Computed values

Calculations on Te substituting for Br (site 1 of 2) in Cs4HBr3 (Cmmm) (5.56% Te) with DD-RSH-CAM yield a calculated occupied-unoccupied gap of 3.222 eV, a total magnetic moment per cell of 1 Bohr magnetons and a highest spin magnetic moment among all atomic sites of 0.594 Bohr magnetons.

With HSE, we obtain for bismuth on the tin site (site 2 of 5) in Sn₅Ge₈Si (Cm) (sublattice concentration 1/15) a calculated occupied-unoccupied gap of 0.000 eV.

Calculations on gallium on the aluminum site in Al₂SrP₂ (P6₃/mmc) (sublattice concentration 1/12) with HSE yield a calculated occupied-unoccupied gap of 0.647 eV.

With HSE, we obtain for aluminum on the palladium site in pyrite-type PdN₂ (sublattice concentration 1/16) a calculated occupied-unoccupied gap of 0.000 eV.